First-principles data

A two-dimensional structure of CrCl₃ was studied in PBE, where its ionization energy equals 6.69 eV.
A sheet of SnGeHf2O6 was studied in r2SCAN, where its calculated band gap equals 3.58 eV.